Within r2SCAN+rVV10, BaMg2Sb2 (space group P-3m1) is found to have a κL along a at room temperature (BTE, r2SCAN) of 7.66 W/(m K), a lattice thermal conductivity along the b axis at room temperature (BTE, r2SCAN) of 7.66 W/(m K), a κL along c at room temperature (r2SCAN-BTE) of 6.99 W/(m K), a phonon mean free path at which the normalized cumulative κL reaches 0.5 (BTE with r2SCAN, T = 300 K) of 48.7 nm, a mean κ_lat at room temperature with no phonon–isotope scattering (r2SCAN phonon BTE) of 7.59 W/(m K) and a τ_4ph⁻¹/τ_tot⁻¹ for heat-carrying modes (r2SCAN-BTE, T = 300 K) of 12.5 %.
Within r2SCAN+rVV10, AgAlSnSe4 (space group I-4) is found to have a κL along a at room temperature (BTE, r2SCAN) of 1.97 W/(m K), a lattice thermal conductivity along the b axis at room temperature (BTE, r2SCAN) of 1.97 W/(m K), a κL along c at room temperature (r2SCAN-BTE) of 2.10 W/(m K), a phonon mean free path at which the normalized cumulative κL reaches 0.5 (BTE with r2SCAN, T = 300 K) of 62.1 nm, a mean κ_lat at room temperature with no phonon–isotope scattering (r2SCAN phonon BTE) of 2.03 W/(m K) and a τ_4ph⁻¹/τ_tot⁻¹ for heat-carrying modes (r2SCAN-BTE, T = 300 K) of 18.5 %.
Within DFT-r2SCAN, the calcium lutetium oxide CaLu2O4 (space group Pnma) is found to have a κL along a at room temperature (BTE, r2SCAN) of 2.04 W/(m K), a lattice thermal conductivity along the b axis at room temperature (BTE, r2SCAN) of 5.26 W/(m K), a κL along c at room temperature (r2SCAN-BTE) of 2.02 W/(m K), a phonon mean free path at which the normalized cumulative κL reaches 0.5 (BTE with r2SCAN, T = 300 K) of 13.9 nm, a mean κ_lat at room temperature with no phonon–isotope scattering (r2SCAN phonon BTE) of 3.12 W/(m K) and a τ_4ph⁻¹/τ_tot⁻¹ for heat-carrying modes (r2SCAN-BTE, T = 300 K) of 13.6 %.
the strontium niobium oxide SrNb2O6 (space group P21/c) was studied in DFT-r2SCAN, where its κL along a at room temperature (BTE, r2SCAN) equals 5.08 W/(m K), its lattice thermal conductivity along the b axis at room temperature (BTE, r2SCAN) equals 3.58 W/(m K), its κL along c at room temperature (r2SCAN-BTE) equals 3.56 W/(m K), its phonon mean free path at which the normalized cumulative κL reaches 0.5 (BTE with r2SCAN, T = 300 K) equals 22.0 nm, its mean κ_lat at room temperature with no phonon–isotope scattering (r2SCAN phonon BTE) equals 4.08 W/(m K) and its τ_4ph⁻¹/τ_tot⁻¹ for heat-carrying modes (r2SCAN-BTE, T = 300 K) equals 4.1 %.
cubic spinel In2CdO4 was studied in DFT-r2SCAN, where its κL along a at room temperature (BTE, r2SCAN) equals 16.54 W/(m K), its lattice thermal conductivity along the b axis at room temperature (BTE, r2SCAN) equals 16.54 W/(m K), its κL along c at room temperature (r2SCAN-BTE) equals 16.54 W/(m K), its phonon mean free path at which the normalized cumulative κL reaches 0.5 (BTE with r2SCAN, T = 300 K) equals 168.5 nm, its mean κ_lat at room temperature with no phonon–isotope scattering (r2SCAN phonon BTE) equals 16.66 W/(m K) and its τ_4ph⁻¹/τ_tot⁻¹ for heat-carrying modes (r2SCAN-BTE, T = 300 K) equals 5.0 %.
the yttrium ruthenium oxide Y3RuO6 (space group R-3) was studied in DFT-r2SCAN (remark: without scattering by spins), where its κL along a at room temperature (BTE, r2SCAN) equals 8.31 W/(m K), its lattice thermal conductivity along the b axis at room temperature (BTE, r2SCAN) equals 8.31 W/(m K), its κL along c at room temperature (r2SCAN-BTE) equals 6.19 W/(m K), its mean κ_lat at room temperature with no phonon–isotope scattering (r2SCAN phonon BTE) equals 7.63 W/(m K) and its phonon thermal conductivity κph in the direction where it is highest, from the Boltzmann equation with r2SCAN at room temperature equals 8.31 W/(m K).
Within DFT-r2SCAN, ZnCu2GeTe2S2 (space group C2) is found to have a κL along a at room temperature (BTE, r2SCAN) of 6.36 W/(m K), a lattice thermal conductivity along the b axis at room temperature (BTE, r2SCAN) of 6.43 W/(m K), a κL along c at room temperature (r2SCAN-BTE) of 6.45 W/(m K), a phonon mean free path at which the normalized cumulative κL reaches 0.5 (BTE with r2SCAN, T = 300 K) of 113.3 nm, a mean κ_lat at room temperature with no phonon–isotope scattering (r2SCAN phonon BTE) of 6.48 W/(m K) and a τ_4ph⁻¹/τ_tot⁻¹ for heat-carrying modes (r2SCAN-BTE, T = 300 K) of 12.4 %.
InGeSe (space group R-3m) was studied in r2SCAN+rVV10, where its κL along a at room temperature (BTE, r2SCAN) equals 16.22 W/(m K), its lattice thermal conductivity along the b axis at room temperature (BTE, r2SCAN) equals 16.22 W/(m K), its κL along c at room temperature (r2SCAN-BTE) equals 1.93 W/(m K), its phonon mean free path at which the normalized cumulative κL reaches 0.5 (BTE with r2SCAN, T = 300 K) equals 93.9 nm, its mean κ_lat at room temperature with no phonon–isotope scattering (r2SCAN phonon BTE) equals 11.97 W/(m K) and its τ_4ph⁻¹/τ_tot⁻¹ for heat-carrying modes (r2SCAN-BTE, T = 300 K) equals 13.0 %.